Computed values

| Compound | Symmetry | Case | Method | Remark | Result |
|---|---|---|---|---|---|
| BaSrNiH4 | Cmcm | - | r²SCAN | - | formation energy from the elements -0.44 eV/atom |
| CuO2F2 | C2/m | Sn substituting for Cu, 25% Sn | r²SCAN+D3(BJ)-ATM | - | total spin moment per cell 9 μB; maximum site-projected spin moment 0.657 μB |
| Sc2RhZn | Fm-3m, #225 | V_Rh⁰, 32-atom cell | TASK | - | density of states N(E) averaged over approximately EF ± 0.4 eV 0.533 states/eV per atom |
| TiCuAl | Amm2, #38 | Ag_Cu (site 2 of 3), 1 in 12 | optPBE-vdW | doubtful: it includes the strain energy of another functional's geometry | ΔE_sub 0.69 eV |